Relaxed structures from a DFT study of O on Ge's site at the coherent twin boundary on (111) in Ge (Fd-3m)

They can include metastable forms and reference structures, such as a clean host or a free molecule. Learned potentials proposed many of the starting structures, and made any amorphous part.

A guest at one site (Ge239O), relaxed in r2SCAN:
240
Lattice="12.042 -6.9525 0 0 13.9049 0 0 0 32.7976" pbc="T T T"
Ge 4.015 0.103 0.1
Ge 12.018 0.076 2.422
Ge 2.027 3.545 2.444
Ge 5.998 3.545 2.445
Ge 4.014 6.983 2.431
Ge 8.052 7.028 2.422
Ge 6.016 -3.426 2.451
Ge 10.061 -3.433 2.454
Ge 0.014 0.038 2.454
Ge 8.014 0.039 2.454
Ge 10.01 3.519 2.455
Ge 2.013 10.48 2.451
Ge 4.014 0.209 2.616
Ge 1.966 5.866 3.223
Ge 6.063 5.866 3.223
Ge 4.015 9.296 3.247
Ge 8.045 -4.574 3.261
Ge 2.033 -1.102 3.274
Ge 5.997 -1.103 3.274
Ge 10.033 -1.113 3.253
Ge 0.041 2.359 3.26
Ge 7.988 2.36 3.259
Ge 12.028 2.379 3.261
Ge 10.039 5.839 3.252
Ge 4.013 2.599 3.555
Ge 8.097 -4.659 5.712
Ge 6.014 -1.24 5.716
Ge 10.036 -1.172 5.704
Ge 0.215 2.303 5.714
Ge 7.815 2.303 5.713
Ge 11.976 2.294 5.713
Ge 2.015 5.794 5.668
Ge 6.016 5.794 5.668
Ge 10.035 5.781 5.704
Ge 4.016 9.225 5.697
Ge 2.015 12.664 5.717
O 4.015 1.458 6.222
Ge 4.016 4.46 6.199
Ge 10.164 -5.804 6.522
Ge 8.047 -2.345 6.541
Ge 9.91 1.148 6.52
Ge 0.027 4.629 6.512
Ge 8.004 4.63 6.512
Ge 12.024 4.608 6.54
Ge 1.988 8.095 6.524
Ge 6.044 8.096 6.524
Ge 4.015 11.512 6.535
Ge 2.27 1.021 6.619
Ge 5.761 1.023 6.62
Ge 4.014 4.533 8.788
Ge 8.031 -2.353 9.012
Ge 10.018 1.127 8.997
Ge 0.002 4.611 8.988
Ge 8.027 4.611 8.988
Ge 12.04 4.6 9.012
Ge 2.009 8.069 8.995
Ge 6.02 8.069 8.994
Ge 10.052 8.08 8.998
Ge 4.014 11.542 9.012
Ge 2.031 1.114 9.068
Ge 5.997 1.115 9.069
Ge 6.019 -1.211 9.849
Ge 10.036 -1.19 9.825
Ge 0.005 2.293 9.822
Ge 8.022 2.293 9.822
Ge 12.037 2.275 9.817
Ge 2.045 5.728 9.755
Ge 5.982 5.728 9.754
Ge 10.033 5.762 9.825
Ge 4.013 9.226 9.825
Ge 8.032 9.227 9.818
Ge 2.008 12.694 9.849
Ge 4.013 2.31 9.857
Ge 2.029 5.75 12.233
Ge 6 5.75 12.233
Ge 6.022 -1.197 12.298
Ge 10.037 -1.188 12.278
Ge 0.006 2.293 12.279
Ge 4.014 2.302 12.306
Ge 8.024 2.293 12.279
Ge 10.034 5.764 12.278
Ge -0.001 9.236 12.274
Ge 4.015 9.235 12.28
Ge 8.03 9.236 12.274
Ge 2.007 12.708 12.298
Ge 10.036 -3.506 13.096
Ge 4.013 -0.027 13.101
Ge 8.029 -0.026 13.098
Ge 10.034 3.446 13.096
Ge 2.005 3.454 13.108
Ge 6.023 3.454 13.107
Ge 0.015 6.913 13.073
Ge 4.014 6.917 13.088
Ge 8.012 6.913 13.073
Ge 12.04 6.926 13.099
Ge 2.006 10.391 13.104
Ge 6.022 10.391 13.104
Ge 0.009 6.928 15.54
Ge 8.019 6.928 15.54
Ge 10.034 -3.495 15.555
Ge 4.014 -0.017 15.559
Ge 8.03 -0.017 15.556
Ge 2.005 3.462 15.564
Ge 6.023 3.462 15.563
Ge 10.036 3.457 15.555
Ge 4.014 6.929 15.551
Ge 12.04 6.935 15.556
Ge 2.007 10.405 15.561
Ge 6.022 10.405 15.561
Ge 8.027 -2.335 16.376
Ge 12.039 -2.334 16.38
Ge 2.005 1.142 16.376
Ge 6.021 1.142 16.376
Ge 10.042 1.138 16.368
Ge 4.013 4.618 16.381
Ge 8.03 4.618 16.379
Ge 2.008 8.089 16.375
Ge 6.019 8.089 16.375
Ge 10.027 8.091 16.367
Ge 0 11.57 16.376
Ge 4.013 11.569 16.376
Ge 8.028 -2.324 18.834
Ge 12.04 -2.323 18.838
Ge 2.006 1.152 18.835
Ge 6.021 1.152 18.835
Ge 10.039 1.15 18.83
Ge 4.014 4.629 18.839
Ge 8.029 4.629 18.838
Ge 2.007 8.102 18.835
Ge 6.021 8.102 18.835
Ge 10.031 8.103 18.829
Ge 0 11.581 18.834
Ge 4.014 11.58 18.835
Ge 12.038 -4.642 19.651
Ge 6.02 -1.165 19.654
Ge 10.033 -1.164 19.656
Ge 4.013 2.311 19.655
Ge 8.03 2.31 19.651
Ge 2.006 5.787 19.658
Ge 6.02 5.788 19.658
Ge 10.035 5.789 19.655
Ge 0 9.264 19.653
Ge 4.013 9.263 19.653
Ge 8.026 9.264 19.653
Ge 2.006 12.74 19.654
Ge 8.028 -4.629 22.11
Ge 2.007 -1.154 22.111
Ge 6.021 -1.154 22.11
Ge 10.034 -1.153 22.112
Ge -0.001 2.322 22.108
Ge 4.014 2.322 22.11
Ge 8.029 2.322 22.108
Ge 2.008 5.8 22.114
Ge 6.021 5.8 22.114
Ge 10.037 5.8 22.111
Ge 0 9.276 22.11
Ge 4.014 9.276 22.11
Ge 6.02 -3.469 22.935
Ge 10.035 -3.47 22.933
Ge 0.001 0.006 22.936
Ge 4.013 0.005 22.935
Ge 8.026 0.006 22.936
Ge 12.04 0.007 22.934
Ge 2.006 3.482 22.932
Ge 6.02 3.482 22.932
Ge 10.034 3.482 22.933
Ge 4.013 6.962 22.939
Ge 8.029 6.959 22.934
Ge 2.007 10.435 22.935
Ge 6.021 -3.457 25.415
Ge 10.037 -3.458 25.413
Ge 0.002 0.019 25.417
Ge 4.014 0.017 25.415
Ge 8.025 0.018 25.417
Ge 12.04 0.019 25.412
Ge 2.008 3.495 25.411
Ge 6.02 3.495 25.411
Ge 10.033 3.494 25.413
Ge 4.014 6.979 25.421
Ge 8.03 6.972 25.412
Ge 2.006 10.448 25.415
Ge 8.03 -4.614 26.236
Ge 2.009 -1.139 26.243
Ge 6.02 -1.139 26.243
Ge 10.035 -1.139 26.237
Ge 0.004 2.339 26.238
Ge 4.015 2.337 26.236
Ge 8.025 2.339 26.238
Ge 2.007 5.816 26.233
Ge 6.023 5.816 26.233
Ge 10.036 5.813 26.237
Ge -0.001 9.291 26.236
Ge 4.015 9.301 26.249
Ge 8.031 -4.605 28.691
Ge 2.008 -1.128 28.702
Ge 6.021 -1.128 28.702
Ge 10.034 -1.129 28.692
Ge 0.006 2.349 28.694
Ge 4.014 2.346 28.692
Ge 8.022 2.349 28.694
Ge 12.039 2.348 28.691
Ge 2.006 5.827 28.688
Ge 6.022 5.828 28.688
Ge 10.036 5.823 28.693
Ge 4.014 9.318 28.711
Ge 10.042 -5.76 29.505
Ge 8.031 -2.288 29.516
Ge 2.012 1.19 29.521
Ge 6.017 1.19 29.52
Ge 10.03 1.192 29.505
Ge 0.003 4.668 29.512
Ge 4.015 4.669 29.497
Ge 8.026 4.668 29.512
Ge 2.007 8.147 29.508
Ge 6.022 8.148 29.508
Ge -0.001 11.617 29.516
Ge 4.015 -2.263 29.553
Ge 10.048 -5.753 31.96
Ge 8.033 -2.281 31.975
Ge 4.015 -2.236 32.032
Ge 2.014 1.2 31.985
Ge 6.014 1.2 31.985
Ge 10.022 1.2 31.96
Ge 0.003 4.68 31.972
Ge 4.014 4.68 31.952
Ge 8.025 4.68 31.972
Ge 12.038 4.671 31.975
Ge 2.007 8.155 31.963
Ge 6.021 8.156 31.963
Ge 6.023 -3.433 32.794
Ge 10.046 -3.439 32.791
Ge 0.006 0.037 32.793
Ge 8.024 0.037 32.793
Ge 12.033 0.052 32.77
Ge 2.02 3.521 32.78
Ge 6.009 3.521 32.78
Ge 10.026 3.514 32.791
Ge 4.015 6.995 32.776
Ge 8.038 7.005 32.77
Ge 2.008 10.472 32.794

A guest at one site (Ge239O), relaxed in r2SCAN:
240
Lattice="12.042 -6.9525 0 0 13.9049 0 0 0 32.7976" pbc="T T T"
Ge 10.067 -3.495 0.011
Ge 0.024 -0.012 0.003
Ge 0.03 6.931 0.011
Ge 4.034 6.934 0.003
Ge 8.046 6.929 0.004
Ge 2.035 10.422 0.004
Ge 2.087 3.428 0.118
Ge 4.058 -0.074 2.435
Ge 8.051 -0.016 2.438
Ge 6.106 3.47 2.434
Ge 10.107 3.466 2.43
Ge 6.062 10.367 2.428
Ge 10.075 -3.495 2.467
Ge 0.029 -0.001 2.46
Ge 0.033 6.923 2.467
Ge 4.027 6.924 2.46
Ge 8.046 6.919 2.467
Ge 2.042 10.425 2.466
Ge 2.145 3.394 2.632
Ge 6.06 -1.231 3.228
Ge 8.109 2.317 3.229
Ge 2.031 -1.155 3.293
Ge 10.051 -1.17 3.264
Ge 0.04 2.307 3.309
Ge 2.034 5.762 3.308
Ge 6.028 5.768 3.293
Ge 10.066 5.779 3.265
Ge 4.041 9.247 3.265
Ge 8.066 9.235 3.273
Ge 0.048 9.251 3.274
Ge 4.267 2.17 3.394
O 4.687 1.932 5.168
Ge 6.004 -1.208 5.669
Ge 10 -1.141 5.712
Ge 2.046 -0.974 5.745
Ge 8.064 2.353 5.671
Ge 5.88 5.665 5.746
Ge 10.019 5.809 5.717
Ge 7.99 9.236 5.725
Ge 0.015 9.314 5.726
Ge 3.992 9.274 5.717
Ge 12.03 -4.617 5.757
Ge 1.981 5.791 5.756
Ge 5.981 1.18 6.238
Ge 3.975 -2.295 6.525
Ge 8 -2.329 6.54
Ge 11.985 -2.289 6.538
Ge 10.031 1.18 6.539
Ge 7.989 4.653 6.525
Ge 5.959 8.048 6.542
Ge 0.022 11.67 6.541
Ge 2.119 1.43 6.572
Ge 3.833 4.401 6.573
Ge 1.995 8.12 6.561
Ge 10.015 8.116 6.559
Ge 5.879 1.238 8.829
Ge 3.982 -2.301 8.999
Ge 7.976 -2.288 9.011
Ge 11.987 -2.289 9.015
Ge 1.942 1.202 9.02
Ge 9.98 1.184 9.01
Ge 7.996 4.65 8.999
Ge 3.941 4.663 9.021
Ge 12.009 4.67 9.012
Ge 1.963 8.135 9.028
Ge 5.972 8.118 9.014
Ge 9.99 8.133 9.026
Ge 1.981 -1.132 9.827
Ge 5.967 -1.078 9.764
Ge 9.985 -1.134 9.836
Ge 7.928 2.319 9.763
Ge 11.992 2.346 9.833
Ge 5.982 5.797 9.826
Ge 9.995 5.814 9.839
Ge 3.973 9.29 9.84
Ge 7.975 9.293 9.834
Ge 11.987 -4.601 9.855
Ge 3.941 2.355 9.871
Ge 1.947 5.818 9.855
Ge 5.982 -1.116 12.242
Ge 7.969 2.326 12.242
Ge 12.003 -4.611 12.304
Ge 1.977 -1.135 12.285
Ge 9.993 -1.138 12.29
Ge 3.986 2.33 12.316
Ge 12.004 2.337 12.287
Ge 1.964 5.81 12.305
Ge 5.983 5.802 12.285
Ge 9.998 5.809 12.291
Ge 3.98 9.289 12.291
Ge 7.989 9.288 12.288
Ge 9.994 -3.455 13.114
Ge 5.985 -3.439 13.085
Ge 3.982 0.013 13.117
Ge 7.984 0.022 13.097
Ge 12 0.019 13.114
Ge 1.974 3.491 13.12
Ge 5.99 3.491 13.116
Ge 9.982 3.483 13.084
Ge 3.98 6.968 13.107
Ge 7.989 6.968 13.105
Ge 12.008 6.968 13.106
Ge 1.971 10.448 13.105
Ge 5.994 -3.453 15.551
Ge 10.005 -3.462 15.571
Ge 3.99 0.008 15.573
Ge 7.997 0.015 15.559
Ge 12.011 0.014 15.571
Ge 1.98 3.488 15.574
Ge 5.999 3.488 15.572
Ge 9.999 3.483 15.551
Ge 3.989 6.965 15.565
Ge 8 6.964 15.565
Ge 12.016 6.963 15.565
Ge 1.98 10.442 15.565
Ge 7.999 -2.302 16.385
Ge 12.014 -2.306 16.389
Ge 1.981 1.168 16.387
Ge 5.995 1.17 16.39
Ge 10.004 1.17 16.385
Ge 3.99 4.646 16.387
Ge 8.003 4.647 16.389
Ge 12.009 4.642 16.377
Ge 1.981 8.122 16.384
Ge 5.995 8.13 16.377
Ge 10.009 8.122 16.384
Ge 3.988 11.597 16.389
Ge 8.01 -2.309 18.844
Ge 12.025 -2.311 18.847
Ge 1.991 1.164 18.845
Ge 6.005 1.165 18.848
Ge 10.016 1.165 18.844
Ge 3.999 4.642 18.845
Ge 8.013 4.641 18.848
Ge 12.022 4.639 18.839
Ge 1.991 8.117 18.844
Ge 6.005 8.121 18.839
Ge 10.018 8.117 18.843
Ge 3.998 11.592 18.848
Ge 12.026 -4.63 19.664
Ge 6.005 -1.154 19.668
Ge 10.018 -1.153 19.664
Ge 3.998 2.323 19.664
Ge 8.012 2.322 19.667
Ge 12.025 2.321 19.662
Ge 1.991 5.799 19.664
Ge 6.006 5.801 19.661
Ge 10.02 5.799 19.665
Ge 3.998 9.273 19.665
Ge 8.013 9.276 19.662
Ge 1.989 12.749 19.661
Ge 12.037 -4.635 22.12
Ge 6.018 -1.159 22.123
Ge 10.031 -1.159 22.121
Ge 4.008 2.318 22.12
Ge 8.024 2.316 22.123
Ge 12.037 2.317 22.12
Ge 2.002 5.794 22.12
Ge 6.016 5.795 22.118
Ge 10.031 5.795 22.121
Ge 4.009 9.268 22.121
Ge 8.023 9.27 22.12
Ge 2.001 12.746 22.118
Ge 10.031 -3.477 22.944
Ge 4.009 -0.001 22.941
Ge 8.027 -0.003 22.95
Ge 12.038 -0.002 22.944
Ge 2.002 3.475 22.944
Ge 6.017 3.475 22.941
Ge 10.031 3.476 22.943
Ge 4.009 6.95 22.945
Ge 8.023 6.951 22.943
Ge 12.039 6.952 22.945
Ge 2.002 10.428 22.943
Ge 6.016 10.426 22.943
Ge 10.042 -3.484 25.425
Ge 0.008 -0.005 25.425
Ge 4.022 -0.006 25.42
Ge 8.042 -0.011 25.431
Ge 2.012 3.47 25.424
Ge 6.028 3.467 25.42
Ge 10.043 3.47 25.422
Ge 0.008 6.945 25.425
Ge 4.019 6.943 25.425
Ge 8.033 6.944 25.423
Ge 2.014 10.423 25.423
Ge 6.027 10.42 25.422
Ge 2.018 -1.163 26.246
Ge 6.031 -1.167 26.244
Ge 4.021 2.311 26.244
Ge 8.038 2.309 26.244
Ge 6.028 5.782 26.246
Ge 10.044 5.788 26.244
Ge 0.01 9.263 26.245
Ge 4.022 9.261 26.244
Ge 8.037 9.261 26.245
Ge 10.053 -1.172 26.259
Ge 0.008 2.312 26.252
Ge 2.014 5.785 26.252
Ge 2.028 -1.166 28.702
Ge 6.041 -1.174 28.699
Ge 10.068 -1.182 28.722
Ge 0.017 2.305 28.711
Ge 4.029 2.305 28.7
Ge 8.048 2.303 28.699
Ge 2.023 5.78 28.711
Ge 6.035 5.774 28.703
Ge 10.053 5.783 28.699
Ge 0.018 9.259 28.7
Ge 4.029 9.254 28.699
Ge 8.043 9.254 28.7
Ge 8.051 -2.333 29.519
Ge 6.039 1.146 29.511
Ge 10.058 1.143 29.518
Ge 2.026 1.151 29.529
Ge 4.028 4.618 29.53
Ge 8.049 4.621 29.516
Ge 2.024 8.1 29.526
Ge 6.037 8.091 29.513
Ge 10.05 8.098 29.525
Ge 0.023 11.579 29.513
Ge 4.035 11.572 29.516
Ge 0.038 4.61 29.564
Ge 8.06 -2.338 31.974
Ge 2.034 1.147 31.992
Ge 6.047 1.141 31.966
Ge 10.066 1.137 31.975
Ge 0.066 4.594 32.041
Ge 4.035 4.612 31.992
Ge 8.061 4.616 31.972
Ge 2.029 8.099 31.986
Ge 6.041 8.081 31.967
Ge 10.054 8.093 31.986
Ge 0.034 11.58 31.968
Ge 4.045 11.564 31.972
Ge 4.043 -0.02 32.781
Ge 8.054 -0.017 32.783
Ge 6.051 3.458 32.781
Ge 10.077 3.461 32.778
Ge 6.053 10.396 32.777

A guest at one site (Ge239O), relaxed in r2SCAN:
240
Lattice="12.042 -6.9525 0 0 13.9049 0 0 0 32.7976" pbc="T T T"
Ge 6.021 -3.436 0.008
Ge 10.045 -3.445 0.002
Ge 0.005 0.031 0
Ge 8.024 0.031 0
Ge 10.027 3.507 0.002
Ge 2.009 10.47 0.008
Ge 4.015 0.098 0.115
Ge 12.012 0.071 2.425
Ge 1.967 3.556 2.432
Ge 6.061 3.557 2.432
Ge 4.014 6.985 2.435
Ge 8.058 7.024 2.427
Ge 6.015 -3.428 2.464
Ge 10.052 -3.44 2.464
Ge 0.016 0.03 2.457
Ge 8.012 0.03 2.457
Ge 10.018 3.512 2.464
Ge 2.013 10.477 2.464
Ge 4.014 0.165 2.629
Ge 1.966 5.868 3.225
Ge 6.063 5.869 3.226
Ge 8.038 -4.58 3.271
Ge 2.02 -1.115 3.307
Ge 6.009 -1.115 3.306
Ge 10.031 -1.12 3.262
Ge 0.018 2.341 3.29
Ge 8.012 2.341 3.29
Ge 12.033 2.372 3.271
Ge 10.041 5.832 3.263
Ge 4.014 9.294 3.261
Ge 4.015 2.614 3.392
O 4.019 3.097 5.165
Ge 8.076 -4.64 5.723
Ge 10.03 -1.175 5.714
Ge 0.182 2.263 5.743
Ge 7.849 2.264 5.743
Ge 11.996 2.306 5.722
Ge 1.958 5.808 5.667
Ge 6.072 5.812 5.668
Ge 10.043 5.776 5.715
Ge 4.014 9.235 5.71
Ge 6.008 -1.175 5.753
Ge 2.019 12.73 5.754
Ge 4.015 4.594 6.235
Ge 10.12 -5.811 6.538
Ge 9.952 1.141 6.54
Ge 0.003 4.595 6.522
Ge 8.027 4.596 6.522
Ge 1.985 8.097 6.537
Ge 6.04 8.102 6.536
Ge 4.013 11.528 6.535
Ge 8.032 -2.328 6.559
Ge 2.3 1.123 6.57
Ge 5.73 1.123 6.57
Ge 12.038 4.62 6.557
Ge 4.015 4.477 8.826
Ge 8.029 -2.362 9.025
Ge 2.015 1.085 9.018
Ge 6.012 1.086 9.019
Ge 10.019 1.117 9.011
Ge 0.001 4.604 8.997
Ge 8.027 4.604 8.997
Ge 12.041 4.589 9.024
Ge 2.009 8.056 9.008
Ge 6.018 8.056 9.007
Ge 10.052 8.07 9.01
Ge 4.014 11.53 9.013
Ge 10.035 -1.199 9.837
Ge 0.013 2.286 9.824
Ge 8.014 2.286 9.824
Ge 12.038 2.265 9.831
Ge 2.052 5.711 9.761
Ge 5.975 5.711 9.761
Ge 10.035 5.753 9.837
Ge 4.014 9.219 9.833
Ge 8.031 9.217 9.83
Ge 6.014 -1.218 9.853
Ge 4.012 2.24 9.868
Ge 2.012 12.686 9.852
Ge 2.027 5.742 12.24
Ge 6.001 5.743 12.239
Ge 6.017 -1.2 12.303
Ge 10.037 -1.194 12.289
Ge 0.009 2.284 12.282
Ge 4.014 2.291 12.313
Ge 8.019 2.284 12.282
Ge 12.041 2.279 12.286
Ge 10.033 5.759 12.288
Ge 4.014 9.227 12.288
Ge 8.029 9.231 12.285
Ge 2.011 12.705 12.302
Ge 10.037 -3.513 13.102
Ge 4.013 -0.032 13.117
Ge 8.027 -0.033 13.104
Ge 2.005 3.446 13.114
Ge 6.021 3.446 13.114
Ge 10.032 3.439 13.102
Ge 0.017 6.907 13.082
Ge 4.014 6.908 13.094
Ge 8.01 6.907 13.082
Ge 2.007 10.387 13.111
Ge 6.019 10.387 13.111
Ge -0.001 13.872 13.104
Ge 0.009 6.921 15.549
Ge 8.019 6.921 15.548
Ge 10.036 -3.503 15.562
Ge 4.014 -0.026 15.572
Ge 8.029 -0.024 15.563
Ge 10.034 3.45 15.562
Ge 2.005 3.455 15.57
Ge 6.023 3.455 15.57
Ge 4.014 6.922 15.557
Ge 2.008 10.399 15.568
Ge 6.021 10.399 15.568
Ge -0.001 13.88 15.562
Ge 8.028 -2.342 16.381
Ge 12.04 -2.341 16.387
Ge 2.005 1.136 16.385
Ge 6.022 1.136 16.385
Ge 10.041 1.131 16.375
Ge 4.013 4.611 16.388
Ge 8.029 4.612 16.387
Ge 2.009 8.082 16.383
Ge 6.018 8.082 16.382
Ge 10.028 8.083 16.374
Ge -0.001 11.563 16.381
Ge 4.013 11.561 16.387
Ge 8.028 -2.331 18.841
Ge 2.006 1.145 18.843
Ge 6.022 1.145 18.843
Ge 10.039 1.143 18.837
Ge -0.001 4.623 18.845
Ge 4.014 4.621 18.846
Ge 8.029 4.623 18.845
Ge 2.008 8.095 18.842
Ge 6.02 8.095 18.842
Ge 10.031 8.096 18.836
Ge 0 11.573 18.841
Ge 4.014 11.573 18.844
Ge 12.038 -4.649 19.658
Ge 6.021 -1.171 19.661
Ge 10.033 -1.171 19.662
Ge 4.013 2.304 19.662
Ge 8.03 2.304 19.658
Ge 2.007 5.781 19.665
Ge 6.02 5.781 19.665
Ge 10.035 5.782 19.662
Ge 0.001 9.257 19.66
Ge 4.013 9.256 19.662
Ge 8.026 9.257 19.66
Ge 2.006 12.733 19.661
Ge 8.028 -4.636 22.117
Ge 2.008 -1.16 22.117
Ge 6.022 -1.16 22.117
Ge 10.034 -1.159 22.119
Ge 0 2.316 22.116
Ge 4.015 2.315 22.118
Ge 8.03 2.316 22.116
Ge 2.009 5.794 22.121
Ge 6.021 5.794 22.121
Ge 10.037 5.793 22.119
Ge 0.001 9.269 22.117
Ge 4.015 9.269 22.118
Ge 6.021 -3.476 22.942
Ge 10.035 -3.477 22.94
Ge 0.001 0 22.942
Ge 4.014 -0.001 22.941
Ge 8.026 0 22.942
Ge 2.007 3.476 22.939
Ge 6.021 3.476 22.939
Ge 10.035 3.476 22.94
Ge -0.001 6.952 22.941
Ge 4.014 6.956 22.947
Ge 8.029 6.952 22.941
Ge 2.007 10.429 22.942
Ge 6.022 -3.463 25.422
Ge 10.037 -3.465 25.42
Ge 0.003 0.012 25.422
Ge 4.014 0.01 25.422
Ge 8.025 0.012 25.422
Ge 12.041 0.013 25.42
Ge 2.009 3.489 25.418
Ge 6.019 3.489 25.418
Ge 10.033 3.488 25.42
Ge 4.014 6.973 25.429
Ge 8.029 6.965 25.42
Ge 2.007 10.442 25.422
Ge 8.03 -4.62 26.243
Ge 2.009 -1.145 26.25
Ge 6.021 -1.145 26.25
Ge 10.035 -1.145 26.242
Ge 0.005 2.332 26.244
Ge 4.015 2.33 26.242
Ge 8.025 2.332 26.244
Ge 2.008 5.81 26.242
Ge 6.022 5.81 26.242
Ge 10.038 5.808 26.242
Ge 0 9.285 26.243
Ge 4.015 9.295 26.257
Ge 8.03 -4.611 28.698
Ge 2.008 -1.135 28.708
Ge 6.02 -1.135 28.708
Ge 10.032 -1.135 28.697
Ge 0.007 2.343 28.7
Ge 4.014 2.339 28.697
Ge 8.021 2.343 28.7
Ge 12.039 2.342 28.698
Ge 2.007 5.821 28.696
Ge 6.021 5.821 28.697
Ge 10.038 5.818 28.697
Ge 4.014 9.313 28.719
Ge 10.042 -5.766 29.51
Ge 8.03 -2.294 29.523
Ge 2.013 1.182 29.527
Ge 6.016 1.183 29.527
Ge 10.029 1.186 29.51
Ge 0 4.664 29.513
Ge 4.014 4.66 29.508
Ge 8.029 4.664 29.513
Ge 2.008 8.142 29.516
Ge 6.022 8.142 29.516
Ge -0.001 11.61 29.523
Ge 4.015 -2.268 29.561
Ge 10.048 -5.757 31.965
Ge 8.031 -2.288 31.983
Ge 12.04 -2.276 31.969
Ge 4.014 -2.237 32.039
Ge 2.013 1.192 31.989
Ge 6.015 1.192 31.99
Ge 10.022 1.195 31.965
Ge 4.014 4.67 31.963
Ge 8.031 4.677 31.97
Ge 12.039 4.664 31.983
Ge 2.008 8.153 31.972
Ge 6.021 8.153 31.972
Ge 12.033 0.047 32.774
Ge 2.007 3.515 32.778
Ge 6.023 3.516 32.778
Ge 4.015 6.987 32.78
Ge 8.039 7 32.775
